First-principles data

compound & space group & theory & excess enthalpy over a mechanical mixture of C2/m SbPTe₃ and C2/m BiPTe₃ [meV/atom] \\
\hline
BiSbP₂Te₆ & Cm, No. 8 & rev-vdW-DF2 & 0.669 \\